At the PBEsol on HSE06 geometries level, the calcium–silicon complex (Ca$_{\mathrm{Ga}}$–Si$_{\mathrm{Ga}}$) in monoclinic Ga$_2$O$_3$ (charge +1, spin 1/2, on the Ga site with 4 O at a mean 1.84 Å and the Ga site with 6 O at a mean 2.00 Å, about C1 symmetry, nucleus: Ca with 6 O at 2.18 to 2.32 Å, part of the defect, 2.32 Å from the atom with the most spin) (remark: the isotropic part lacks core polarization) shows an isotropic ⁴³Ca hyperfine coupling a of 1.71 MHz and an anisotropic ⁴³Ca hyperfine constant b (A∥ = a + 2b) of -0.09 MHz.
According to PBEsol ΔSCF on r2SCAN+rVV10 geometries, an N atom (in C12H29N3Ta; bonded to 2 C and Ta, and to Ti of the surface) of the adsorbed product of the step Ta(NtBu)(NEt2)3 → Ta(NtBu)(NEt2)2* + NEt2* on clean TiN(100) (θ = 0.86 nm⁻²) (remark: not checked against measurements; the product may have lower forms; the hole is probably overscreened in this small cell) has a core-level N 1s binding-energy shift (relative to N bonded to 2 C and Ta in gaseous Ta(NtBu)(NEt2)3, after adding the adsorbate-free surface's work function) of -0.83 eV.
According to rev-vdW-DF2, Sc_Al in RuAl(100) (Al termination, depth 2.8 Å) (remark: this method missed its lab check on pure metals) has an energy to replace one aluminum atom with scandium using the elemental solids as reservoirs of 0.18 eV and an E$_{seg}$ (vs. equivalent site 5.8 Å deep, negative when this site is preferred) of -0.02 eV.
At the r2SCAN+rVV10 level, the reaction Si-O + NH3 → Si-NH2 + H-O of one molecule with one Si-O bond in a-Zn$_2$SiO$_4$ (single typical site, bond length 1.63 Å, target Si coordination: 4 O, leaving O coordination: 1 Si and 2 Zn, angles to the bond at O: 124°, 129°) (remark: not checked against measurements; a learned potential made the glass; other bonds change too; the search is unsure in glasses with a metal; counted from a lower form of the glass) shows a pre-reactive complex energy relative to the separated reactants (free molecule and empty glass) of 0.18 eV.